Computed values

Task: estimate the HSEsol result for ZnGa2SiN4 (No. 82).
Answer: average volume per atom 10.6 Å³ per atom

Q: What does DFT (PBE) give for CaSiF6 (No. 225)?
A: The net magnetization is 0.00 μB per atom.